SrZn2P2 [P-3m1], (0001) surface; r2SCAN+rVV10; surface energy γ: 0.74 J m⁻²
CdIn5O8 [F-43m], (100) surface; r²SCAN; surface energy γ: 0.79 J m⁻²
Mo3La2O12(1 1 0) surface [C2/c]; r²SCAN; surface energy γ: 0.47 J m⁻²
BaPdGa [P213], (100) surface; r²SCAN; surface energy γ: 0.74 J m⁻²